We ran r2SCAN on r2SCAN+rVV10 geometries on a surface Ru atom (bonded to O and 9 Ru, and to In of the adsorbate; 1.2 Å below the adsorbate-free surface's top heavy atom; one of 3 alike) beside reacted InCl3 (split into In (on Ru) and 3 × Cl (on Ru)) on O(2×2)/Ru(0001) surface with hcp-site O at 1/4 ML coverage (surface coverage 0.99 nm⁻²) (remark: other products may be lower) and found that its Bader charge of Ru (ground state) is 0.23 e and its Bader charge of Ru (with the core hole, counting its charge) is -0.09 e. When a surface Ru atom (bonded to H, 6 Al and 4 Ru; 0.1 Å above the adsorbate-free surface's top heavy atom) beside reacted EtSH (split into C2H5S (on Ru) and H (on Ru)) on clean (110)-oriented RuAl surface (surface coverage 1.00 nm⁻²) is calculated with r2SCAN on r2SCAN+rVV10 geometries (remark: other products may be lower), the Bader charge of Ru (ground state) is -1.67 e and the Bader charge of Ru (with the core hole, counting its charge) is -1.52 e.